Q: What does HSE06 ΔSCF on r2SCAN+rVV10 geometries give for a surface Al atom (bonded to 3 O, and to Cl of the adsorbate; 0.7 Å above the adsorbate-free surface's top heavy atom; one of 2 alike) beside reacted BCl3 (split into BCl2 (on Al and O) and Cl (on Al)) on bare α-Al2O3(0001) (coverage 0.73 per nm²) (remark: its lab check passed, but had no case like this; other products may be lower)?
A: The XPS chemical shift of Al 2p3/2 from the substrate component is 0.02 eV.

Task: estimate the PBE0-D3(BJ)//ωB97X-D3(BJ) result for the gas-phase dissociative ionization e⁻ + IrCp(CO)(NCMe) → Ir(CO)(NCMe) + Cp⁺ + 2 e⁻ (NCMe: acetonitrile) (remark: not checked against measurements).
Answer: thermodynamic threshold energy at 0 K 11.37 eV

Task: estimate the ωB97X-D3(BJ) result for the product complex of the gas-phase abstraction TiI4 + CH3 → TiI3 + CH3I (doublet).
Answer: S − S(separated reactants) at 298 K and 1 bar -111.9 J/(mol K), sum of Hirshfeld atomic charges Σq over the fragment from reactant 1 -0.11 e and sum of atomic spin populations over the first reactant 0.99

Q: What does rev-vdW-DF2 give for CH3CH2CH2CH3(ads) → CH3CH2CH2CH2(ads) + H(ads) on CoSi(100) with mixed Co/Si termination (remark: the barrier may be too low, as DFT didn't follow the whole path)?
A: The TS C···H distance (bond cleavage) is 1.73 Å, the ν_imag of the transition state (magnitude, slab frozen) is 582 cm^-1, the net QTAIM charge on the adsorbate in the transition state is -0.27 e and the ΔZPE‡ (forward) is -0.11 eV.

Task: estimate the HSE06 on r2SCAN geometries result for an H atom (of a hydroxyl; nearest O at 0.967 and 2.45 Å; its O has In at 2.21 Å (which has 6 O), In at 2.28 Å (6 O)) at an O vacancy holding two H (charge +2; as one H on metal and a hydroxyl; the missing O was bonded to 2 In and 2 Zn; nearest metals In at 2.0 Å, Zn at 2.1 Å, In at 2.7 Å, Zn at 3.3 Å and Zn at 3.4 Å) in amorphous In-Zn oxide (In:Zn = 2:1) (remark: such values missed their lab check, which had only other elements; a learned potential made the glass).
Answer: ²H quadrupole coupling C_Q (eQV_zz/h) 0.305 MHz and asymmetry parameter of the nuclear quadrupole interaction 0.01

Q: What does r²SCAN give for a Zn atom (bonded to 4 O; 2.70 Å from the defect) at interstitial H (charge +1; as a hydroxyl; nearest metals Zn at 2.5 Å, Zn at 2.5 Å, Zn at 2.5 Å, Zn at 2.6 Å and Zn at 2.7 Å) in amorphous In-Zn oxide (In:Zn = 1:5) (remark: such values missed their lab check; a learned potential made the glass)?
A: The ⁶⁷Zn quadrupole coupling constant (C_Q) is 18.0 MHz and the asymmetry parameter of the nuclear quadrupole interaction is 0.71.

Q: What does HSE06 give for monoclinic ZrO2, space group P21/c, with Ga on 3.12% and Ta on 3.12% of cation sites (zero pressure, one Zr30GaTaO64 SQS)?
A: The average low-frequency dielectric constant at constant strain is 19.6, the ε_min^S (static, smallest principal value) is 16.6, the middle principal static relative permittivity at fixed strain is 20.3 and the largest eigenvalue of the static dielectric tensor at fixed strain is 22.0.

Q: What does PBEsol ΔSCF on r2SCAN geometries give for Si on Hf's site next to Si on Hf's site in HfZrO4 [Pc] (polar orthorhombic phase, Hf and Zr in alternate (001) planes, charge 0, atom: O with 1 Si at 1.71 Å and 2 Zr at 2.07 to 2.23 Å, 1.7 Å from the defect) (remark: such values missed their lab check)?
A: The ΔEB(O 1s) relative to the same site in the perfect lattice is -0.34 eV and the ΔEB(O 1s) relative to the perfect-crystal O site average is -0.11 eV.

Q: What does HSE06-D3(BJ)//r2SCAN+rVV10 with a ωB97M-V cluster correction give for the etch step (*Si)SiF3 + HF(g) → *SiH + SiF4(g) (HF breaking the last Si-Si back bond; once the site has reacted with 2 F2) on F-terminated Si(110) (one F per surface Si atom) (cell area 1.25 nm²) (remark: not checked against measurements; may include the relief of strain in an etched pit)?
A: The ΔE (separated reactants → separated products) is -2.57 eV, the E(adsorbed products) − E(separated reactants) is -2.74 eV and the desorption energy E_des of the volatile product is 0.17 eV.

Task: estimate the transition-state theory on rev-vdW-DF2//r2SCAN+rVV10 result for the reaction MoCl5 → MoCl4* + Cl* at a full inhibitor layer of acetic acid (bound by AcOH → C2H3O2* + ½ H2; 7.4 per nm²), less one molecule per cell, on clean (110) surface of tungsten (lateral cell area 1.48 nm², under 10 Pa of gas) (remark: not checked against measurements; a product has no bond to the surface, and might desorb; each molecule is taken to wait as the bound ion; the inhibitors move aside, over an unknown barrier; with estimated vibrations).
Answer: common logarithm of the rate coefficient for the reverse process (per second) at 400 °C 4.5

Q: What does PBEsol ΔSCF on r2SCAN+rVV10 geometries give for an O atom (in a molecule with no bond to the surface; bonded to H and C; accepting an H bond from O, donating an H bond to O) of intact adsorbed EtOH on amorphous SiO2 surface at a coverage of 4.1 OH per nm² (adsorbate coverage of 0.69 per nm²) (remark: its lab check passed, but had no case like this; one small patch, and a learned potential made the glass; the surface is metastable, as it has a lower form)?
A: The O 1s binding energy (referenced to the vacuum level of the adsorbate-free surface, calibrated to one measured line) is 538.58 eV and the XPS chemical shift of O 1s from the substrate component is 0.42 eV.

Q: What does r²SCAN give for a Ga atom (bonded to 5 O; 2.67 Å from the defect) at an O vacancy holding two H (charge 0; as two H on metals; the missing O was bonded to 1 In and 3 Ga; nearest metals Ga at 2.1 Å, Ga at 2.1 Å, In at 2.3 Å, Ga at 2.8 Å and In at 3.5 Å) in amorphous InGaO_x (In/Ga = 1/5) (remark: such values missed their lab check; a learned potential made the glass)?
A: The ⁷¹Ga quadrupole coupling C_Q (eQV_zz/h) is -21.9 MHz and the asymmetry parameter of the nuclear quadrupole interaction is 0.33.

Q: What does harmonic transition-state theory on r2SCAN+rVV10//rev-vdW-DF2 give for COH* → OH* + C* on Ru(10-11) (remark: the same calculation in rev-vdW-DF2 missed its lab check on barriers)?
A: The log10 of the rate constant of the forward reaction in s⁻¹ at 200 °C is 2.0, the log10 of the rate constant of the forward reaction in s⁻¹ at 300 °C is 3.8, the log10 of the rate constant of the forward reaction in s⁻¹ at 400 °C is 5.2 and the common logarithm of the rate constant of the back reaction in s⁻¹ per site, at 300 °C and unit coverages is -4.5.

Task: estimate the LAK on r2SCAN geometries result for an O atom (bonded to 1 In and 2 Zn; 3.61 Å from the defect) at interstitial H (charge -1; as a hydroxyl; nearest metals In at 2.7 Å, In at 2.8 Å, Ga at 3.2 Å, In at 3.5 Å and Zn at 3.5 Å) in melt-quenched amorphous InGaZnO4 (quench rate 270 K/ps) (remark: such values missed their lab check; a learned potential made the glass; it may ionize in a larger cell; metals trap two of the electrons, and in HSE06 such forms are almost never as stable as charge +1).
Answer: ¹⁷O quadrupolar coupling constant C_Q 4.06 MHz

Q: What does optB88-vdW//rev-vdW-DF2 give for the elementary step CH3C(O)O* + O* → CH2C(O)O* + OH* on Mo(111) (remark: not checked against measurements)?
A: The reaction energy for separately adsorbed reactants and products is 0.30 eV.

Task: estimate the LAK + Boltzmann transport with a constant mean free path result for Zr5RuSb3 [P63/mcm] (DFT-r2SCAN optimised crystal structure) (remark: not checked against measurements).
Answer: transverse Lorentz-force magnetoresistance Δρ/ρ (mean over three axes, B × MFP = 100 T nm) 6.9 %, transverse Lorentz-force magnetoresistance Δρ/ρ (mean over three axes, B × MFP = 1000 T nm) 120 %, three-axis-averaged longitudinal orbital magnetoresistance at Bλ = 100 T·nm 4.2 % and three-axis-averaged longitudinal orbital magnetoresistance at Bλ = 1000 T·nm 45 %

Q: What does r2SCAN+rVV10 give for the reaction Ga(CH3)3(g) + H* → Ga(CH3)2* + CH4(g) (exchange with a surface group; the molecule's C atom bonds to the surface group's H atom, and the rest of the molecule stays on the surface) at a surface P atom on H-terminated In0.5Ga0.5P(001)-(2×2) (a single H on every dimer, surface cell of 1.28 nm²) (remark: not checked against measurements; one random arrangement of the alloy)?
A: The adsorption energy before reaction (negative if bound) is -0.99 eV, the ΔE_rxn from the separated reactants to the separated products is -1.07 eV, the reaction energy to the adsorbed product state, referenced to the separated reactants, before desorption is -1.29 eV and the desorption energy E_des (gaseous product) is 0.22 eV.

Q: What does r²SCAN give for a defect pair of the H interstitial and Hf-site Zr in baddeleyite-type HfO2 (charge -1, C1 symmetry, atom: the defect's H, with 2 Hf, 1 Zr and 4 O as neighbours)?
A: The Einstein wavenumber ν̃_E in the stiffest direction with the remaining atoms held fixed is 1501 cm^-1, the second-highest vibrational wavenumber from the single-atom partial Hessian (all other atoms frozen) is 1383 cm^-1 and the single-atom vibrational frequency in the softest direction with all other atoms frozen is 915 cm^-1.

Task: estimate the rev-vdW-DF2 result for Al(CH3) adlayer on the Al-terminated θ-CuAl2(001) surface (supercell area of 1.46 nm²) (remark: not checked against measurements).
Answer: average formation energy per adsorbate at a coverage of 0.7 nm⁻², relative to bulk Al and gas-phase CH4 and H2 0.43 eV and average formation energy per adsorbate at a coverage of 9.6 nm⁻², relative to bulk Al and gas-phase CH4 and H2 0.44 eV

Q: What does detailed balance with unit sticking on r2SCAN+rVV10//rev-vdW-DF2 give for Al(CH3CH(CH2)CH3)2Cl adsorbed on Al/Co-terminated CoAl(110) (remark: the same calculation in rev-vdW-DF2 missed its lab check on binding energies; some starts fell apart, so it may be short-lived; the slab's lower magnetic state isn't used)?
A: The log10 of the rate constant for desorption in s⁻¹ at 200 °C is -5.9, the log10 of the rate constant for desorption in s⁻¹ at 300 °C is -1.6 and the log10 of the rate constant for desorption in s⁻¹ at 400 °C is 1.4.

Task: estimate the RPBE//rev-vdW-DF2 result for the (001) surface of CuAl [C2/m] (outer planes as cut: Al/Cu/Cu/Al2Cu at depths of 0.0/1.2/1.3/2.6 Å, axes: 12.1 × 4.1 × 6.9 Å) (remark: not checked against measurements).
Answer: surface energy (at mid-range chemical potentials) 1.6 J/m^2

Task: estimate the HSE06-D3(BJ)//r2SCAN+rVV10 result for the reaction Cu* + 2 Cl* + 2 C2H6(g) → Cu vacancy + Cu(C2H5)2(g) + 2 HCl(g) at a top Cu atom (originally bonded to 4 Cl) on CuCl2(001) (1.67 nm² cell) (remark: r2SCAN+rVV10 missed its lab check on which materials etch; a lower magnetic state may exist; its electronic state is in doubt).
Answer: overall reaction energy per atom removed 6.78 eV

Task: estimate the ωB97X-D3(BJ) result for gaseous HfHCl2⁻ (singlet, anion of: dichlorohydridohafnium).
Answer: R_Hf–H 1.943 Å, distance from central Hf to ligand Cl 2.395 Å, Cl–Hf–Cl angle 132 ° and angle between the Hf–Cl and Hf–H bonds 114 °

Task: estimate the PBE0-D3(BJ)//ωB97X-D3(BJ) result for ion-pair dissociation of gaseous Ni(N2) into Ni⁻ and N2⁺ by electron impact (remark: not checked against measurements).
Answer: thermodynamic threshold energy at 0 K 15.02 eV

Task: estimate the DD-PBE0 on r2SCAN+rVV10 geometries result for TiO2 in the rutile structure (P1 phase, (101) film, biaxial strain of +2%) (remark: not checked against measurements; its symmetry isn't settled).
Answer: computed E_gap 3.1 eV

Task: estimate the rev-vdW-DF2 result for AlCp adsorbed on Al-terminated RuAl(100) (remark: this method missed its lab check on binding energies).
Answer: harmonic-oscillator adsorption free energy at 10 Pa, 200 °C 0.28 eV, harmonic-oscillator adsorption free energy at 10 Pa, 300 °C 0.51 eV and harmonic-oscillator adsorption free energy at 10 Pa, 400 °C 0.73 eV

Task: estimate the r2SCAN-D4//ωB97X-D3(BJ) result for gaseous SiF3 (name: silicon trifluoride) (remark: this method's mean absolute error is over its lab check's limit).
Answer: electron affinity E(optimized neutral) − E(optimized anion) 2.16 eV

Task: estimate the r2SCAN + Boltzmann transport with a constant relaxation time result for Sc3NiSi3 [C2/m] (r2SCAN-relaxed structure, b < a < c) (remark: this method missed its lab check on Hall coefficients for a constant mean free path).
Answer: ordinary Hall coefficient R0 in the weak-field limit at 295 K, averaged over directions (negative for electron-like carriers) 3.99 ×10⁻¹⁰ m³/C

Task: estimate the HSE06-D3(BJ) on r2SCAN+rVV10 geometries result for the HfS2 (top)/ZrS2 (bottom) bilayer with antiparallel alignment and AbC BaC stacking (stacking listed bottom to top, anions in uppercase, layers strained to a common in-plane lattice constant) (remark: not checked against measurements).
Answer: electrostatic potential step Δφ across the slab (vacuum above minus below) -11.5 mV

Task: estimate the HSE06 result for Ca and Si co-doped wurtzite AlN (16.7% and 16.7% of cation sites, respectively) (zero pressure, one Al32Ca8Si8N48 SQS) (remark: not checked against measurements).
Answer: a-axis lattice parameter 3.182 Å and c-axis lattice constant 5.077 Å

Q: What does ωB97M-V/SMD//B3LYP-D4 give for the second intermediate in the aqueous cleavage of the Si-N bond of Si(OSiH3)3-NHSiH3 (a cluster model of silicon oxynitride) by HF2⁻ (3 further explicit waters, etchant at 1 mol/L, associative path; at this point: adduct)?
A: The Wiberg index of the scissile Si–N bond to the leaving group is 0.45, the IAO charge on the central Si atom is 1.87 e, the q_IAO(leaving N) is -0.94 e and the bond order (Wiberg) of the new Si–F linkage is 0.48.

Task: estimate the HSE06 on r2SCAN+rVV10 geometries result for Hf0.5Zr0.5O2:Sn (polar orthorhombic, Pca2_1) with Sn on 6.25% of cation sites and 1.56% of O sites vacant, the vacancies uncompensated (stress-free, single Hf15Zr15Sn2O63 special quasirandom structure, collective polarization reversal through the Pbcm intermediate with oxygen crossing the cation planes).
Answer: computed E_gap (at the transition state) 3.8 eV